r²SCAN molecular dynamics gives one impact of a neutral 5 eV H atom on rearranged form of amorphous Al2O3 with F (incident along the normal, on a line that passes 1.32 Å from F 0.7 Å above the top and 1.45 Å from Al 0.5 Å below the top, slab at 0 K) (remark: one trajectory, not a mean; a learned potential made the glass) a maximum F recoil energy in the slab of 0.04 eV.